Calculated properties

Formula, Space group, Case, Theory, Result
tetragonal Sr2Ni4Ga3Sn, P-4m2, -, DFT (r2SCAN), C_abs/V of a small sphere in water (400–700 nm) 27 μm²/μm³; C_abs/V of a small sphere in water (700–1350 nm) 5.0 μm²/μm³
orthorhombic Pd7Al2Si2, Imm2, -, DFT (r2SCAN), Re(ε) at 633 nm 0.12; Im(ε) at 633 nm 20
rhombohedral ScNi3Al9, R32, -, DFT (r2SCAN), average atomic basin volume of scandium from Bader analysis 11.7 Å³; average atomic basin volume of nickel from Bader analysis 30.5 Å³; average atomic basin volume of aluminum from Bader analysis 10.8 Å³
RbK2GaI4, P2/m, -, r2SCAN+rVV10, V_zz at the Rb nucleus -0.87 ×10²¹ V/m²; asymmetry parameter of the electric field gradient at Rb 0.26; magnitude of e²qQ/h at the Rb site 2.81 MHz; Rb NQR frequency ν_NQR (highest line) 1.42 MHz; V_zz at the Ga nucleus 0.25 ×10²¹ V/m²; asymmetry parameter of the electric field gradient at Ga 0.66
orthorhombic WFePt2, Pmmm, -, DFT (r2SCAN), density of states at the Fermi level with spin-orbit coupling 0.54 per eV per atom; cohesive energy with SOC 5.85 eV per atom
Sn3Ge, P-4m2, -, DFT (r2SCAN), (ρλ)_max (worst transport axis) 334 ×10⁻¹⁶ Ω m²
tetragonal Fr2ZnF4, I4/mmm, -, DFT (r2SCAN), average atomic basin volume of francium from Bader analysis 36.9 Å³; average atomic basin volume of zinc from Bader analysis 9.0 Å³; average atomic basin volume of fluorine from Bader analysis 14.3 Å³
Nb5GaSi2, I4/mcm, -, DFT (r2SCAN), perceptual lightness L* 78; CIELAB red-green coordinate a* 1; CIELAB yellow-blue coordinate b* 2; C* 2
TlMnAuCl6, C2, -, r2SCAN+U+rVV10, energy above the convex hull 86 meV/atom; mass per unit volume 4.35 g/cm3; E_form (SOC) -0.924 eV per atom
HfTa2, P63/mmc, -, DFT (r2SCAN), (ρλ)_max (worst transport axis) 15.8 ×10⁻¹⁶ Ω m²
tetragonal MnAuAl2, P4/mmm, -, DFT (r2SCAN), electronic density of states at the Fermi level N(E_F) 0.34 per eV per atom
TiAlSb, I4/mmm, 121Sb Mössbauer spectrum, DFT (r2SCAN), chemical isomer shift of antimony with respect to InSb 1.13 mm/s; e²qQ for Sb 5.35 mm/s; V_zz at the Sb nucleus -12.2 ×10²¹ V/m²; asymmetry parameter of the electric field gradient at Sb 0.00